compound & space group & system & method & result \\
\hline
tetragonal La8Ge5S & I-4 & - & r²SCAN & r2SCAN square-wire resistivity ρ (w = 8 nm, T = 300 K, any SOC correction included) 348.1 uOhm cm; Drude relaxation time at room temperature 4.56 fs; phonon-limited resistivity at 77 K from the Ziman formula (r2SCAN, including any spin-orbit correction) 72.64 uOhm cm; unscreened plasma frequency ω_p from the r²SCAN functional 1.75 eV; temperature coefficient of the phonon-limited resistivity at room temperature (r2SCAN, with any spin-orbit correction) 0.344 % per K; ratio of worst-direction to best-direction resistivity in r2SCAN, after any SOC correction 1.37 \\
orthorhombic Y2ZnN & Cmcm & - & r²SCAN & r2SCAN square-wire resistivity ρ (w = 8 nm, T = 300 K, any SOC correction included) 33.2 uOhm cm; Drude momentum relaxation time of electrons at room temperature in r2SCAN, with any spin-orbit coupling correction included 10.2 fs; phonon-limited resistivity at 77 K from the Ziman formula (r2SCAN, including any spin-orbit correction) 8.07 uOhm cm; r²SCAN intraband plasma frequency with spin-orbit coupling correction, if any 2.91 eV; temperature coefficient of the phonon-limited resistivity at room temperature (r2SCAN, with any spin-orbit correction) 0.382 % per K; ratio of the largest to the smallest principal resistivity 10.01 \\
hexagonal LiAgGa & P63/mmc & - & r²SCAN & r2SCAN square-wire resistivity ρ (w = 8 nm, T = 300 K, any SOC correction included) 22.2 uOhm cm; Drude momentum relaxation time of electrons at room temperature in r2SCAN, with any spin-orbit coupling correction included 7.5 fs; phonon-limited resistivity at 77 K from the Ziman formula (r2SCAN, including any spin-orbit correction) 2.48 uOhm cm; r²SCAN intraband plasma frequency with spin-orbit coupling correction, if any 7.34 eV; temperature coefficient of the phonon-limited resistivity at room temperature (r2SCAN, with any spin-orbit correction) 0.351 % per K; ratio of worst-direction to best-direction resistivity in r2SCAN, after any SOC correction 1.17 \\
Nb2SiC & P63/mmc & spin-orbit: if heavy & r²SCAN & r2SCAN square-wire resistivity ρ (w = 8 nm, T = 300 K, any SOC correction included) 26.9 uOhm cm \\
orthorhombic YNiGa4 & Cmcm & spin-orbit: if heavy & r²SCAN & r2SCAN square-wire resistivity ρ (w = 8 nm, T = 300 K, any SOC correction included) 31.0 uOhm cm \\
monoclinic Sc4SeS4 & C2/m & - & r²SCAN & r2SCAN square-wire resistivity ρ (w = 8 nm, T = 300 K, any SOC correction included) 55.5 uOhm cm; Drude momentum relaxation time of electrons at room temperature in r2SCAN, with any spin-orbit coupling correction included 9.1 fs; phonon-limited resistivity at 77 K from the Ziman formula (r2SCAN, including any spin-orbit correction) 5.63 uOhm cm; r²SCAN intraband plasma frequency with spin-orbit coupling correction, if any 3.43 eV; phonon-limited temperature coefficient of resistivity α (300 K) 0.379 % per K; ratio of worst-direction to best-direction resistivity in r2SCAN, after any SOC correction 1.45 \\
orthorhombic NbVB3 & Cmcm & - & r²SCAN & r2SCAN square-wire resistivity ρ (w = 8 nm, T = 300 K, any SOC correction included) 23.2 uOhm cm; Drude momentum relaxation time of electrons at room temperature in r2SCAN, with any spin-orbit coupling correction included 12.4 fs; phonon-limited resistivity at 77 K from the Ziman formula (r2SCAN, including any spin-orbit correction) 0.93 uOhm cm; r²SCAN intraband plasma frequency with spin-orbit coupling correction, if any 4.84 eV; temperature coefficient of the phonon-limited resistivity at room temperature (r2SCAN, with any spin-orbit correction) 0.467 % per K; ratio of worst-direction to best-direction resistivity in r2SCAN, after any SOC correction 1.53 \\
tetragonal CoPdP & P4/nmm & - & r²SCAN & r2SCAN square-wire resistivity ρ (w = 8 nm, T = 300 K, any SOC correction included) 63.1 uOhm cm; Drude momentum relaxation time of electrons at room temperature in r2SCAN, with any spin-orbit coupling correction included 31.9 fs; phonon-limited resistivity at 77 K from the Ziman formula (r2SCAN, including any spin-orbit correction) 3.80 uOhm cm; r²SCAN intraband plasma frequency with spin-orbit coupling correction, if any 2.52 eV; temperature coefficient of the phonon-limited resistivity at room temperature (r2SCAN, with any spin-orbit correction) 0.372 % per K; ratio of the largest to the smallest principal resistivity 1.17 \\
Na3Pd4Ge4 & I-43m & - & r²SCAN & r2SCAN square-wire resistivity ρ (w = 8 nm, T = 300 K, any SOC correction included) 49.3 uOhm cm; Drude momentum relaxation time of electrons at room temperature in r2SCAN, with any spin-orbit coupling correction included 11.5 fs; resistivity due to phonon scattering at 77 K, calculated with Ziman's formula 5.21 uOhm cm; r²SCAN intraband plasma frequency with spin-orbit coupling correction, if any 3.96 eV; temperature coefficient of the phonon-limited resistivity at room temperature (r2SCAN, with any spin-orbit correction) 0.350 % per K; ratio of worst-direction to best-direction resistivity in r2SCAN, after any SOC correction 1.00 \\
tetragonal In4AsSe3 & I4/mmm & - & r²SCAN & r2SCAN square-wire resistivity ρ (w = 8 nm, T = 300 K, any SOC correction included) 35.8 uOhm cm; Drude momentum relaxation time of electrons at room temperature in r2SCAN, with any spin-orbit coupling correction included 5.0 fs; phonon-limited resistivity at 77 K from the Ziman formula (r2SCAN, including any spin-orbit correction) 5.17 uOhm cm; r²SCAN intraband plasma frequency with spin-orbit coupling correction, if any 6.20 eV; temperature coefficient of the phonon-limited resistivity at room temperature (r2SCAN, with any spin-orbit correction) 0.345 % per K; ratio of the largest to the smallest principal resistivity 1.15 \\
V3B2 & P4/mbm & - & r²SCAN & r2SCAN square-wire resistivity ρ (w = 8 nm, T = 300 K, any SOC correction included) 19.9 uOhm cm; Drude relaxation time at room temperature 30.4 fs; phonon-limited resistivity at 77 K from the Ziman formula (r2SCAN, including any spin-orbit correction) 0.33 uOhm cm; unscreened plasma frequency ω_p from the r²SCAN functional 4.08 eV; temperature coefficient of the phonon-limited resistivity at room temperature (r2SCAN, with any spin-orbit correction) 0.484 % per K; ratio of worst-direction to best-direction resistivity in r2SCAN, after any SOC correction 1.74 \\
Er4Ni3Ga & Pmm2 & - & r²SCAN & r2SCAN square-wire resistivity ρ (w = 8 nm, T = 300 K, any SOC correction included) 43.4 uOhm cm; Drude momentum relaxation time of electrons at room temperature in r2SCAN, with any spin-orbit coupling correction included 10.2 fs; phonon-limited resistivity at 77 K from the Ziman formula (r2SCAN, including any spin-orbit correction) 9.62 uOhm cm; r²SCAN intraband plasma frequency with spin-orbit coupling correction, if any 3.18 eV; phonon-limited temperature coefficient of resistivity α (300 K) 0.346 % per K; ratio of worst-direction to best-direction resistivity in r2SCAN, after any SOC correction 3.31 \\